gas-phase reaction Bi(OMe)3 → BiH(OMe)2 + HCHO by transition-state theory on ωB97M-V//PBE0-D3(BJ) (remark: not checked against measurements) -> log10 of the high-pressure rate constant in s⁻¹ (200 °C) -6.0, log10 of the high-pressure rate constant in s⁻¹ (300 °C) -2.6, log10 of the high-pressure rate constant in s⁻¹ (400 °C) -0.2